Calculated properties

When trigonal PdPtAl3 [P3m1] is calculated with DFT (r2SCAN), the colour CIELAB (L*) is 76, the colour CIELAB (a*) is -7, the colour CIELAB (b*) is 9 and the colour CIELAB (C*) is 12. When YHfCu [I4/mmm] is calculated with DFT (r2SCAN), the colour CIELAB (L*) is 76, the colour CIELAB (a*) is -3, the colour CIELAB (b*) is 4 and the colour CIELAB (C*) is 5.